Calculations on monoclinic Sc₈Ir₂CuAu₃In₂ in Pm, monoclinic with HISS+SOC (remark: doubtful: it includes the strain energy of another functional's geometry) yield an energy of mixing ΔE_mix (reference states: Sc₄IrCu₂In and Sc₄IrAu₂In, both in space group R-3m) of 0.253 meV/atom.